First-principles data

Task: estimate the LDA result for ordered SrTe0.25Se0.75 (R-3m).
Answer: volume per atom 30.3 Å³/atom